DFT results

- HgBa2I6 [#14]: DFT-r2SCAN electronic permittivity 4.59
- Ti3Si2 [#127]: optB86b-vdW calculated band gap 0.00 eV
- Y2SiP [#63]: DFT-HSE06 calculated band gap 0.00 eV
- PdCd6 [Cmcm], (221) surface: DFT-r2SCAN surface energy 0.78 J/m²
- CClF3 [#36], (1 0 0) slab: r2SCAN+rVV10 ionization potential 8.69 eV
- Mg5Te4S [I-4m2]: strained cells' stresses (r2SCAN+rVV10) longitudinal modulus, as AMSET was given it 60 GPa
- MgPo [#216]: r2SCAN+rVV10 net moment 0.00 μB per atom
- InRu4Zr3 [#229], spin-orbit: if heavy: r2SCAN with the coupling to phonons Sommerfeld coefficient γ in r2SCAN, with any correction for spin-orbit coupling 6.72 mJ/(mol K²)
- Sn3Cu3Zr3H2 [#189]: DFT-r2SCAN width of the hyperbolic range of photon energy 0.00 eV, chroma C* 2, lightness L* 76, redness a* -2, yellowness b* 0.0, least plasma energy over polarisations 2.85 eV
- IrMn3 [#194], (10-10) slab: DFT-r2SCAN surface energy 1.73 J/m²
- In2Y5O2 [#74]: DFT-r2SCAN net moment 0.00 μB per atom
- Zn2Mo3N [#213], (2 1 0) slab: DFT-r2SCAN surface energy 2.32 J/m²
- Al2MgGeN4 [#121], temperature: 300, bands: hse06, doping: 19: r2SCAN's bands fitted to HSE06's (with spin-orbit coupling) band gap of the bands used, in HSE06 with spin-orbit coupling, negative for an overlap 4.69 eV
- NiSrO2 [#63]: r2SCAN+U density 5.35 g/cm³, energy above competing phases 111 meV/atom
- L12 YPd3 [Pm-3m]: Meep, on r2SCAN wire-grid extinction ratio at 193 nm 13.0 dB, wire-grid transmittance at 193 nm 27 %
- ZnHf5Sb3 [#193]: r2SCAN+rVV10 shear modulus 78 GPa, Young's modulus 196 GPa